[LDA (VWN)] ZrRu4Al3 (space group P4/mmm): density of states within about 0.2 eV of the Fermi level = 0.749 states/eV per atom
[PET-OMat-S (machine-learned potential)] Pt2RbKCs2C4 (space group Cm), (010)-plane biaxial strain: -3%, cell clamped out of plane: lowest optical phonon at the zone centre (negative if imaginary) = -25.18 cm⁻¹
[PET-OMAD-S (machine-learned potential)] ordered Sn0.5Ge1.5C (space group P3m1): volume = 16.7 Å³/atom
[GGA-PBEsol] L21 SnFeCo2: lowest optical phonon at the zone centre (negative if imaginary) = 178.8 cm⁻¹
[GGA-PBEsol] Ti2Al intermetallic (space group P63/mmc): lowest optical phonon at the zone centre (negative if imaginary) = 125.6 cm⁻¹
[GGA-PBEsol] EuMn2As2 (europium manganese arsenide) (space group P-3m1) (remark: not the ground state): magnetic moment = 2.25 μB/atom
[rSCAN] MnGa2 intermetallic (space group P4/mmm) (remark: doubtful: it includes the strain energy of another functional's geometry): formation energy = -0.19 eV/atom
[HSEsol] CoNiAl2 intermetallic (space group Cm), lattice parameters set to PtNiAl2 values: density of states within about 0.2 eV of the Fermi level = 0.280 states/eV per atom, spin polarisation near the Fermi level = -32.09 %, largest spin moment on one atom = 1.733 μB
[GW (G0W0@r2SCAN)] CsGeH3 (space group R3m): calculated smallest direct gap = 3.215 eV
[HSE] SrAg2PbGe (strontium silver lead germanide) (space group Imm2): calculated band gap = 0.00 eV
[r²SCAN] Ca3ZnV2O8 (space group R-3m): volume = 12.5 Å³/atom
[HISS] ZnCu2SiSe2Te2 (space group Fmm2): electron effective mass = 0.25 m_e
[HSE] Cd4Se2STe (space group Cmmm): calculated band gap = 0.00 eV
[evGW@r2SCAN] chalcopyrite SnZnAs2, (001)-plane biaxial strain: +1%, cell clamped out of plane: calculated band gap = 0.53 eV [experiment: unstrained SnZnAs2 (chalcopyrite, I-42d): band gap = 0.73 eV (at Γ)]
[GGA-PBEsol] MgSrBaB2O6 (space group Cm): lowest optical phonon at the zone centre (negative if imaginary) = 83.25 cm⁻¹, mean electronic relative permittivity = 3.386, long-wavelength refractive index (mean over directions) = 1.840
[r²SCAN] Pb3HgTe4 (lead mercury telluride) (space group Pm): formation energy = -0.30 eV/atom
[r2SCAN+SOC] Ti2Co intermetallic (space group I4/mmm): magnetic moment = 0.18 μB/atom
[LDA] Ca3PbS4 (space group P4/mmm): bulk modulus = 66 GPa
[MACE-MPA-0 (machine-learned potential)] WCrN (tungsten chromium nitride) (space group P4/nmm): formation energy = -0.22 eV/atom
[GGA-PBEsol] PdIn2 (space group Fm-3m): lowest optical phonon at the zone centre (negative if imaginary) = 130.9 cm⁻¹, electron-phonon coupling constant λ = 0.332, electrons' mean free path at 300 K = 16.27 nm
[HSE] PdAu2AgIn intermetallic (space group P3m1): volume = 19.8 Å³/atom
[GGA-PBEsol] ZrSi2-type HfSi2, (010)-plane biaxial strain: +1.5%, cell clamped out of plane (remark: without LO-TO splitting): highest zone-center phonon = 420 cm-1
[r2SCAN+SOC] CuZnPt2Ba4Sb4 (space group Imm2) (remark: doubtful: it includes the strain energy of another functional's geometry): formation energy = -0.99 eV/atom
[HSE] HfZr2TiN4 (hafnium zirconium titanium nitride) (space group P-6m2): density of states within about 0.2 eV of the Fermi level = 0.254 states/eV per atom